An In atom (neighbours O at 2.06, 2.06, 2.15, 2.20 and 2.26 Å; nearest metal Ga at 3.17 Å; 2.33 Å from the defect) at an O vacancy (charge +2; the missing O was bonded to 3 In; nearest metals In at 1.9 Å, In at 2.3 Å, In at 2.3 Å, Ga at 3.0 Å and Ga at 3.5 Å) in a-InGaZnO4 obtained at a quenching rate of 3 K ps⁻¹ was studied in r2SCAN (remark: not checked against measurements; a learned potential made the glass; without the cell's charged background, about 0.2 eV higher per unit of positive charge; with the core hole its sign may differ), where its initial-state ΔBE(In 1s) vs. the In mean in the defect-free film equals 0.15 eV and its initial-state chemical shift of the In 1s XPS binding energy from the same atom's defect-free value equals 0.59 eV.